Simulation summary

Co2B (dicobalt boride) (#140), P_B center, 1-in-8 replacement / SOGGA11 / N(E) within ~0.4 eV of E_F: 1.148 states/eV per atom / spin polarization around the Fermi energy: -44.99 % / net μ_spin per cell: 13.29 μB / maximum spin magnetic moment on a single atom: 0.944 μB
Sr2MgGa3Al4 (#21), Ca_Sr center, 1-in-6 replacement / DFT (r2SCAN) / N(E) within ~0.4 eV of E_F: 0.241 states/eV per atom
Pt5Al (#189), neutral H_i center, supercell size: 36 atoms / mBEEF / N(E) within ~0.4 eV of E_F: 0.891 states/eV per atom
Ti3AlN2 (P63/mmc) / vdW-DF2 / N(E) within ~0.4 eV of E_F: 0.482 states/eV per atom
HgCr2Se4 (mercury chromium selenide) (#141), Ag_Hg center, 1-in-4 replacement / r2SCAN+rVV10 / N(E) within ~0.4 eV of E_F: 0.226 states/eV per atom / spin polarization around the Fermi energy: 52.52 % / net μ_spin per cell: 23.16 μB / maximum spin magnetic moment on a single atom: 3.067 μB
Ba3Zn4Si4 (#12), Cd_Zn center (4-fold site), 1-in-12 replacement / vdW-DF-cx / N(E) within ~0.4 eV of E_F: 0.336 states/eV per atom
Ta4Nb4CN3 (#156), neutral C_N center (site 3 of 3), supercell size: 48 atoms / HSE12s / N(E) within ~0.4 eV of E_F: 0.350 states/eV per atom
Sc2HfPt9 (#123), neutral Hf_Sc center, supercell size: 24 atoms / r2SCAN-L / N(E) within ~0.4 eV of E_F: 0.467 states/eV per atom
Ag3Sn (#221) / vdW-DF-C09 (remark: doubtful) / N(E) within ~0.4 eV of E_F: 0.281 states/eV per atom
Ti5In11 (#99), Hg_In center (site 1 of 7), 1-in-22 replacement / MS0 / N(E) within ~0.4 eV of E_F: 0.506 states/eV per atom
PtZn3 (#221), Co_Pt center, 1-in-8 replacement / DFT (r2SCAN) / N(E) within ~0.4 eV of E_F: 0.338 states/eV per atom
In3N2P (#156), Si_In center (site 3 of 6), 1-in-18 replacement / DFT (r2SCAN) / N(E) within ~0.4 eV of E_F: 0.060 states/eV per atom